Simulation summary

compound  case  method  remark  log10 of the ratio of the uptake rate on Ru(0001) to that on SiOCH at 150 °C  log10 of the ratio of the uptake rate on Ru(0001) to that on SiOCH at 250 °C  log10 of the ratio of the uptake rate on Ru(0001) to that on SiOCH at 350 °C
clean Ru(0001) vs. SiOCH modelled as methylated a-SiO₂ with 2.8 Si-CH₃/nm² and 1.4 OH/nm²  initial uptake of bis(cyclopentadienyl)ruthenium after the inhibitor trimethoxy(propyl)silane (100 Pa; a full layer wherever it stays), partial pressure of the precursor: 10 Pa  transition-state theory on rev-vdW-DF2//r2SCAN+rVV10 (no better than guessing on published processes)  this method missed its lab check on sticking probabilities; first steps on ideal surfaces, not a film's selectivity; one patch of a glass that a learned potential made; the slab may have a lower form; this approach missed its lab check on selectivity; uptake on Ru(0001) may be too high; uptake on SiOCH may be too low  13.0  9.6  7.5